Calculations on Zn5CoO6 in Cm with rigid-ion Morse (force field) (remark: not the ground state) yield a Hill-averaged shear modulus G_H of 37.95 GPa, a Young's modulus (Voigt–Reuss–Hill average) of 104.7 GPa, a ν_H of 0.380, a longitudinal wave velocity of the polycrystalline aggregate of 5.852 km/s, a v_t (polycrystal) of 2.579 km/s and a Debye temperature (elastic) of 381.9 K.
Calculations on Ni2CoTiSi8 in Cmmm with PET-OMat-S (machine-learned potential) yield a Hill-averaged shear modulus G_H of 47.65 GPa and a Young's modulus (Voigt–Reuss–Hill average) of 127.6 GPa.